Calculated properties

scandium iridium indium oxide (Sc2IrInO8) in Cmmm, neutral scandium vacancy (V(Sc)), 24-atom supercell, elemental reference states | DFT-LDA (remark: doubtful: it includes the strain energy of another functional's geometry) | defect formation enthalpy ΔHf: 13.49 eV